Simulation summary

Fe3CrO6 (C2), element: Fe by r2SCAN+U → Vzz(Fe) -4.89 10²¹ V/m², field-gradient asymmetry (Vxx − Vyy)/Vzz at the Fe nucleus 0.42